Within harmonic transition-state theory on rev-vdW-DF2, the reaction B2* → 2 B* on Ru(0001) (remark: this method missed its lab check on barriers) is found to have a log10(k_1/s⁻¹), forward step, T = 200 °C of 6.2, a log10(k_1/s⁻¹), forward step, T = 300 °C of 7.4, a log10(k_1/s⁻¹), forward step, T = 400 °C of 8.3 and a log10 of the reverse reaction rate per site in s⁻¹ at unit coverages and 300 °C of 8.0.